Computed values

Formula  Case  Functional  Remark  Result
oxygen at the coincidence-lattice interface of copper (111) with the nitrogen-terminated (0001) face of WC-type TaN  interfacial solute density of one atom per 0.66 nm², 4:3 surface cells in coincidence at 30°, TaN side strained by -0.6% and -0.6%  RPBE  the same calculation in r2SCAN missed its lab check; an idealized interface, with no sites tried inside the TaN; the fracture surfaces are metastable  Rice-Wang change in the work of separation per solute atom (negative if embrittling) (solute on the Cu fracture surface) -1.39 eV
Si at the Σ5 (001) twist grain boundary in fcc Ir  one solute atom per 0.74 nm²  r2SCAN  only its sign was checked against measurements  Rice-Wang change in the work of separation per solute atom (negative if embrittling) (solute left where the cleavage finds it) -0.58 eV; change in the work of separation per area (solute left where the cleavage finds it) -0.13 J/m²
Si replacing Cu at the (211) twin in θ CuAl2  one solute per 0.74 nm² of boundary area  PBEsol  not checked against measurements  Rice-Wang change in the work of separation per solute atom (negative if embrittling) (solute at its most stable site on either fracture surface) -0.58 eV
Cl-for-Al substitution at the Σ5 (310)[001] symmetric tilt grain boundary in NiAl of CsCl type  one solute per 0.78 nm² of boundary area  r2SCAN  not checked against measurements; a lower, rearranged form isn't counted; the host has moments that may be an artifact  Rice-Wang change in the work of separation per solute atom (negative if embrittling) (solute left where the cleavage finds it) -3.00 eV; change in the work of separation per area (solute left where the cleavage finds it) -0.62 J/m²; free-surface segregation energy from a substitutional site in bulk NiAl (negative if bound) (solute left where the cleavage finds it) -5.09 eV